Simulation summary

With ωB97M-V/C-PCM//B3LYP-D4, we obtain for aqueous Ti–N bond cleavage by H2O2 (O–O bond intact) in the Ti(OH)3-NH2 cluster model of an oxidized titanium nitride surface (with 3 extra explicit water molecules and 1 M etchant, route where the new group first attaches to the metal) (remark: this method missed its lab check; includes the metal's uptake of water; the metal may hold too few waters) a Gibbs energy of the reactant complex relative to the separated reactants (25 °C) of -16.1 kJ/mol, a Gibbs energy of the first intermediate relative to the separated reactants (with the bond whole and a new group other than water on the metal, 25 °C) of -16.9 kJ/mol, a Gibbs energy of the second transition state relative to the separated reactants (2 H transfers, 25 °C) of 13.0 kJ/mol and a Gibbs energy of the fourth transition state relative to the separated reactants (Ti-N breaks, 25 °C) of -25.7 kJ/mol.